First-principles data

Q: What does r2SCAN meta-GGA give for WC-type osmium monoboride?
A: The modulus of rigidity is 233 GPa and the Young modulus is 578 GPa.

Q: What does an optimally tuned hybrid (PBE-based, with a spin-orbit correction) give for Sr2PdO3 (space group Immm)?
A: The theoretical difference between the minimum direct gap and the fundamental gap with the optimally tuned hybrid functional is 0.28 eV.

Q: What does r2SCAN meta-GGA give for the (010) face of CuZn2GaTe4 (space group Pc)?
A: The surface energy σ is 0.2 J/m2.

Task: estimate the r2SCAN meta-GGA result for Lu3Mg2Ga2TaO12 (space group I4_1/a).
Answer: average volume per atom 12 Å3/atom

Task: estimate the r2SCAN meta-GGA result for ScTi2B6 (space group R-3m).
Answer: modulus of rigidity 251 GPa and Young modulus 556 GPa

Q: What does DFT (PBEsol) give for the (10-12) surface of Hf3TaWSi3N (space group P-31m)?
A: The work function is 3.8 eV.

Task: estimate the r2SCAN+rVV10 result for the (001) face of Ba6SnO2 (space group C2/m).
Answer: surface energy σ 0.2 J/m2

Q: What does r2SCAN meta-GGA give for Rb2SnF4 (space group Pnma)?
A: The average volume per atom is 20 Å3/atom.

Q: What does r2SCAN meta-GGA give for Co2Pt2N (space group I4/mmm) (elements: metals)?
A: The lowest antisite pair formation energy is 1.16 eV.

Q: What does r2SCAN meta-GGA give for MnP2 (space group Pnnm)?
A: The highest magnetic moment on any atom is 1.68 Bohr magnetons, the magnetic polarization J is 0.00 T, the magnitude of the spin polarisation P at the Fermi energy is 0.00 % and the FM stabilisation energy against the most favourable competing order is -48 meV per magnetic atom.

Q: What does r2SCAN+rVV10 give for the (0001) face of C17H23 (space group P-3) (remark: perhaps lowered by a distortion)?
A: The surface energy σ is 0.1 J/m2.

Q: What does r2SCAN meta-GGA give for the (10-10) surface of Ti2AuO (space group P63/mmc)?
A: The work function is 3.7 eV.

Q: What does r2SCAN meta-GGA give for the (110) surface of FeCuAl2 (space group Fm-3m)?
A: The work function is 4.7 eV.

Q: What does HSE06 hybrid DFT give for MnAl2Te4 (space group I-42m)?
A: The theoretical E_g^dir is 2.18 eV, the theoretical density is 4.59 g/cm3 and the ΔE vs. competing phases is 14 meV per atom.

Q: What does r2SCAN meta-GGA give for the (213) face of TiVAl2 (space group I4/mmm)?
A: The work function is 4.0 eV.

Q: What does r2SCAN meta-GGA give for the (114) face of CaPd9Hg2 (space group I4/mmm)?
A: The work function is 4.4 eV.

Task: estimate the r2SCAN meta-GGA result for Cs18Ti4O17 (space group P-1).
Answer: average volume per atom 26 Å3/atom

Task: estimate the r2SCAN+rVV10 result for In31Bi29O (space group Cm).
Answer: E_form 0.0 eV per atom

Q: What does r2SCAN+rVV10 give for Sr5TaSbN4 (space group P4/nmm)?
A: The net magnetization is 0.0 μB per atom.

Task: estimate the r2SCAN meta-GGA result for Ta2S3 (space group P-62m).
Answer: E_form -0.9 eV per atom

Task: estimate the G₀W₀@r2SCAN (with r2SCAN's spin-orbit coupling added) result for La4Bi2O9 (space group P1).
Answer: minimum vertical band gap from one-shot GW with spin-orbit coupling 4.20 eV and smallest vertical gap minus band gap by single-shot GW including spin-orbit effects 0.18 eV

Task: estimate the r2SCAN+U result for K6Fe6SnSi17O48 (space group P1).
Answer: theoretical density 2.78 g/cm3

Task: estimate the r2SCAN meta-GGA result for NaBaSnTaO6 (space group P4/nmm).
Answer: E_form -2.7 eV per atom

Q: What does r2SCAN meta-GGA give for Y6Si3N10 (space group R-3c)?
A: The E_form is -1.2 eV per atom.